DFT results

## Si₀.₂₅Ge₀.₇₅–Si heterointerface on Si(001)
HSE06 + SOC results
conduction band offset Ec(second layer) − Ec(first layer): -0.272 eV
valence band offset Ev(first layer) − Ev(second layer): 0.786 eV
calculated band gap of the first layer: 0.608 eV
calculated band gap of the second layer: 1.123 eV

## Gd3Si5 on Si(111), with segregated S
r2SCAN with HSE06 band edges results
remark: this method failed its lab check; 4f levels left out
Ec − EF at the interface: 0.31 eV
EF − Ev at the interface: 0.81 eV